DFT results

Task: estimate the vdW-DF-C09 result for Cs2FI [P4/mbm].
Answer: volume 38.0 Å^3/atom

Q: What does SevenNet-0 (machine-learned potential) give for Fe4TeSeO12 [Cmmm]?
A: The volume is 10.8 Å^3/atom.